{"formula": "CaPdP", "sg": "Pmc21", "xc": "DFT-r2SCAN", "bulk elastic modulus [GPa]": 89}
{"formula": "AlNaSi", "sg": "P4/nmm", "case": "Zn atom occupying a Si lattice site, 1/8 substitution", "xc": "LAK", "DOS within ~0.4 eV of E_F [states/eV per atom]": 0.208}
{"formula": "CdSr₂As₂", "sg": "Cmc2₁", "case": "neutral Sr vacancy (5-fold site), supercell size: 30 atoms", "xc": "DFT-HSE06", "calculated largest spacing between adjacent energy levels near the Fermi level [eV]": 1.223, "calculated HOMO-LUMO gap [eV]": 0.000}
{"formula": "Sn₂Fe₃Ge", "sg": "P6/mmm", "case": "As atom occupying a Ge lattice site, 1/6 substitution", "xc": "SCAN+rVV10", "remark": "not the ground state; doubtful: it includes the strain energy of another functional's geometry", "ΔE_sub [eV]": 0.00}
{"formula": "AlFe₂B₂ MAB phase", "xc": "PBEsol+DMFT", "largest long-lived d-shell local moment in the paramagnetic state [μB]": 0.738, "largest instantaneous d-shell magnetic moment [μB]": 1.795, "quasiparticle mass renormalisation": 2.244}
{"formula": "SnGe₂Se₂Te (110)", "sg": "Cmc2₁", "case": "5.7-Å-thick slab", "xc": "DFT (LDA)", "EA [eV]": 3.83}
{"formula": "SnAu₂Ba₂ (100)", "sg": "Immm", "case": "9.5-Å-thick slab", "xc": "r2SCAN+SOC", "remark": "doubtful", "DOS within ~0.2 eV of E_F [states/eV per atom]": 0.486}
{"formula": "Si₃C₂Ge", "sg": "Cm", "xc": "DFT (LDA)", "DOS within ~0.2 eV of E_F [states/eV per atom]": 0.179}
{"formula": "Cu₃PdPt₂", "sg": "P4/mmm", "case": "neutral Pd-on-Cu antisite defect (next to 4 Cu and 8 Pt), supercell size: 54 atoms", "xc": "GAM", "DOS within ~0.4 eV of E_F [states/eV per atom]": 0.919}
{"formula": "AlCuSeTe", "sg": "I2₁2₁2₁", "xc": "AM05", "remark": "doubtful: it includes the strain energy of another functional's geometry", "E_form [eV/atom]": -0.38}
{"formula": "Bi₂AgNi (101̄0)", "sg": "P3̄m1", "case": "11.1-Å-thick slab", "xc": "DFT-PBEsol", "DOS within ~0.2 eV of E_F [states/eV per atom]": 0.490}
{"formula": "M-TaYO₄", "sg": "C2/c", "case": "Br atom occupying an O lattice site (3-fold site), 1/16 substitution", "xc": "OFR2", "remark": "doubtful: differences from other cells or methods may come from unequal k-meshes, smearings or other settings", "maximum local spin moment [μB]": 0.462}